Formula & Space group & System & Functional & Remark & Result \\
\hline
Al4TiGeO10 & Amm2 & neutral missing oxygen atom (v_O) (next to 3 Al and 1 Ti), 48-atom simulation cell & HSE06 hybrid DFT & - & average nearest-neighbor outward relaxation at the defect site -0.014 Å; max. displacement of host atoms 0.072 Å \\
Sc2CS & R-3m & neutral missing carbon atom (v_C), 28-atom supercell, referenced to the pure elements & HSE06 hybrid DFT & doubtful: it includes the strain energy of another functional's geometry & formation enthalpy 1.4 eV \\
InNiSb & F-43m & (110) facet, 8.7 Å thick & SevenNet-l3i5 (machine-learned potential) & - & surface energy γ 0.6 J m-2 \\
SrCd2PbTe4 & P2/m & - & DFT (PBEsol) & - & computed E_gap 0.0 eV \\
Na4FeO3 & Cc & neutral missing oxygen atom (v_O) (site 1 of 3), 32-atom simulation cell & HSE06 hybrid DFT & doubtful: the moment doesn't fit the electron count, so bands are partly filled on this k-mesh & computed largest energy gap near the Fermi level 0.905 eV; computed highest occupied to lowest unoccupied eigenvalue gap 0.000 eV; total magnetic moment per cell 15 Bohr magnetons; maximum local spin moment 3.407 Bohr magnetons \\
WMo2S3Te3 & Cm & sheet, number of layers: 1 & HISS & doubtful & VBM depth below vacuum 6.5 eV \\
Mg4Sc5Al & P4/mmm & (110) facet, 7.4 Å thick & HISS & - & work function φ 3.9 eV \\
RhIn4 & P4/mmm & (001) surface, 12.0 Å film & r2SCAN meta-GGA & - & work function φ 3.8 eV \\